Simulation summary

Q: What does DFT (PBE) give for B on the Si site (site 2 of 3) in Ge₅Si₃Sn₂ [Cm, no. 8] (site fraction 1/9)?
A: The length of lattice vector a is 7.060 Å, the lattice parameter b is 4.083 Å, the c is 17.01 Å, the avg. dopant–NN distance (4 neighbors) is 2.193 Å and the relative change in volume per atom is -3.172 %.

Q: What does DFT (r2SCAN) give for an isolated sheet of BiBr₂CrS₂ [Pmm2, no. 25] (layer count 1)?
A: The total magnetic moment per atom is 0.50 μB per atom.